First-principles data

[r2SCAN] GaN, complex formed by a missing Ga atom and substitutional B on the Ga site (VGa–BGa), charge -1, C1 symmetry, local vibrational mode: the 5th highest of 6 found about its light atoms, in a phonon gap: fraction of the mode's kinetic energy localized on the defect's B atom = 0.23, squared amplitude of the normalised mass-weighted eigenvector on one N atom at a distance of 1.59 Å from the defect B = 0.21, squared amplitude of the normalised mass-weighted eigenvector on one N atom at a distance of 1.68 Å from the defect B = 0.14, squared amplitude of the normalised mass-weighted eigenvector on one N atom at a distance of 1.64 Å from the defect B = 0.11, squared amplitude of the normalised mass-weighted eigenvector on one N atom at a distance of 1.66 Å from the defect B = 0.10, vibration angle of the defect's B atom with respect to the c-axis = 40 °